[HSE06 (partly with r2SCAN force constants) + T-matrix and Boltzmann transport] zinc-blende GaAs, Pb-on-Ga substitution, charge +1, no free-carrier scattering, 1e20 defects/cm³ (remark: the same calculation in r2SCAN missed its lab check on dopants that give free carriers; from a small supercell, whose images affect the defect strongly): lattice thermal conductivity at 300 K (with only the defect's mass change) = 26.5 W/(m K)
[r2SCAN+rVV10//rev-vdW-DF2] reaction Al(CH3)3Cl* + Cu* → Al(CH3)2Cl* + Cu(CH3)* on Cu(111) (remark: this method puts whole depositions too far uphill): reaction energy (each species adsorbed separately) = -0.55 eV
[ωB97M-V//ωB97X-D3(BJ)] reactant complex of the gas-phase reaction Hf(CH3O)3Cp + Si(O)(OSiH3)2 → Hf(OSi(OCH3)(OSiH3)2)(CH3O)2Cp, singlet; second reactant: a molecular model of a silanone, which is an Si=O; surface modeled: silica (remark: not checked against measurements): enthalpy at 298 K relative to the separated reactants = -210.5 kJ/mol
[rev-vdW-DF2] reaction chain-C6* → CCCC* + C2* on Si-terminated C54-TiSi2(111), chain-C6: a chain of bare carbon atoms (remark: not checked against measurements; the surface itself rearranges): reaction energy (each species adsorbed separately) = 0.67 eV
[r²SCAN] α-quartz SiO2, F–vacancy defect pair (F_O–Vac_Si), charge -1, C1 symmetry, atom: the defect's O, with 1 O and 1 Si as neighbours: bond angle O-O-Si = 109 degrees
[HSE06 on r2SCAN+rVV10 geometries] beryllium-doped Zn0.67Mg0.33O, rocksalt phase, doping level 8.33% of cation sites, stress-free, one quasi-random Zn28Mg16Be4O48 cell (remark: not checked against measurements): highest filled level relative to the wurtzite phase's (aligned at the anions) = 0.50 eV, lowest empty level relative to the wurtzite phase's (aligned at the anions) = 0.57 eV
[r2SCAN on HSE06 geometries] α-Al2O3 (R-3c), Cu interstitial, charge 0, spin 1/2, about C1 symmetry, nucleus: Al with 5 O at 1.79 to 2.21 Å and 1 Cu at 2.12 Å, with the most spin (remark: this charge is never the stable one; the isotropic part lacks core polarization): isotropic ²⁷Al hyperfine coupling a = 1035 MHz, axial ²⁷Al hyperfine coupling b (A∥ = a + 2b) = 28.5 MHz
[ωB97M-V/SMD//B3LYP-D4 with 12 explicit outer waters] displacement of H2O from [Ga(C2H7NO)(H2O)4]³⁺ by C2H7NO to form [Ga(C2H7NO)(C2H8NO)(OH)(H2O)2]³⁺ in aqueous solution, ligand, in any protonation state: ethanolamine (remark: this method missed its lab check; the method's mean absolute error on like measurements is 1.8 log units): log10 of the binding constant at 25 °C = 3.3, standard Gibbs energy of reaction at 25 °C = -18.8 kJ/mol
[r2SCAN on HSE06 geometries] InGaZnO4 (P2/m), N–vacancy defect pair (N_O–Vac_In), Ga and Zn ordered in rows, charge 0, spin 1, on the In site with 6 O at a mean 2.19 Å and the O site with 1 Ga and 3 In at a mean 2.15 Å, about C1 symmetry, nucleus: N with 1 O at 1.23 Å, 1 Zn at 2.13 Å and 2 In at 2.36 to 2.45 Å, part of the defect and with the most spin: quadrupole coupling eQVzz/h of ¹⁴N = 1.79 MHz, net spin on the atom (in its Voronoi cell) = 0.847 electrons
[HSE06] interstitial molecular O2 in amorphous indium zinc oxide (In:Zn = 1:5), at a site beside a void where it rests at charge -1 as a superoxide ion, with O bonded to Zn at 2.11 Å, Zn at 2.12 Å, and O bonded to Zn at 2.22 Å, Fermi level at the conduction band minimum, against O2 gas (remark: a learned potential made the glass; not checked against measurements, and a related check on crystals missed; without dispersion; one site in one model): formation energy (charge -1) = 1.26 eV, formation energy (charge -2) = 1.06 eV
[PBE0-D3(BJ)//ωB97X-D3(BJ)] gas-phase dissociation EtOH → C2H5 + OH, parent molecule: ethanol (remark: not checked against measurements): bond dissociation energy at 0 K = 3.84 eV
[RPBE//rev-vdW-DF2] AlH2(N(CH3)2)* decomposition to AlH2* and N(CH3)2* over Mo(110): activation barrier from the adsorbed reactant = 0.46 eV, energy of the transition state relative to the gas-phase reactant = -1.52 eV
[transition-state theory on rev-vdW-DF2//r2SCAN+rVV10] bare W(110), reaction Mo(PhEt)2 → C16H19Mo* + H* (by C-H scission; Mo(PhEt)2 = bis(ethylbenzene)molybdenum) at a full inhibitor layer of 3-hexyne (bound by hexyne → C6H9* + ½ H2; 3.4 per nm²), 1.48 nm² cell, gas at 10 Pa (remark: not checked against measurements; with estimated vibrations): Arrhenius activation energy of the reaction from the adsorbed state (250 °C) = 1.70 eV, log10 of the rate constant of the reaction from the adsorbed state in s⁻¹ (250 °C) = -4.8, log10 of the reverse rate constant in s⁻¹ (250 °C) = 8.3
[r²SCAN] 4H-SiC (P63mc), C–H defect pair (C_Si–H_i), 4H polytype, charge +1, Cs symmetry, local vibrational mode: the 4th highest of 6, in a phonon gap: share of the mode's kinetic energy (on a C 1.53 Å from the defect's C, the lower in share of 2 such) = 0.02
[LDA] Ga-doped wurtzite Al0.67Sc0.33N with Ga on 16.7% of cation sites, (0001) film at +3% biaxial strain, one quasi-random Al24Sc16Ga8N48 cell (remark: not checked against measurements): lattice constant a = 3.347 Å, lattice constant c = 4.751 Å
[r2SCAN+rVV10//rev-vdW-DF2] the reaction CHC* → CH* + C* on Ni/Si-terminated NiSi(111) (remark: the same calculation in rev-vdW-DF2 missed its lab check; the saddle has no imaginary mode on a rigid slab; the surface itself rearranges; the barrier may be too low, as DFT didn't follow the whole path): activation barrier from the adsorbed reactant = 1.56 eV